Simulation summary

LiWO3 in R3c was studied in DFT (PBEsol), where its enthalpy of formation equals -2.18 eV per atom.